Calculated properties

When Ag2HgGeTe2Se2 [C2] is calculated with GW (G0W0@HSE06), the theoretical minimum direct band gap is 0.72 eV, the quasiparticle weight at the valence band maximum is 0.74, the quasiparticle weight at the conduction band minimum is 0.75, the bandgap calculated with spin–orbit coupling (SOC) is 0.63 eV and the theoretical smallest same-k valence-to-conduction gap with SOC is 0.63 eV. When orthorhombic BaRhBiSb [Cmcm, #63] is calculated with r2SCAN+rVV10, the n(Bi 6p) per atom summed over filled states is 3.8, the occupied Bi 6p band centre relative to E_F is -2.50 eV, the n(Sb 5s) per atom summed over filled states is 1.6, the occupied Sb 5s band centre relative to E_F is -9.82 eV, the n(Sb 5p) per atom summed over filled states is 3.6 and the occupied Sb 5p band centre relative to E_F is -3.31 eV. We ran DFT-r2SCAN on Ca2ZnAs2 [Cmc21] and found that its first-order pressure coefficient of the electronic gap is -27.2 meV/GPa, its theoretical bandgap volume deformation potential α_V is 1.37 eV, its theoretical dE_g^dir/d ln V is -2.16 eV and its bulk modulus under hydrostatic loading is 50.3 GPa. When triclinic Bi2CoPd3O8 [P-1, #2] is calculated with DFT-HSE06, the theoretical band-gap energy is 0.00 eV.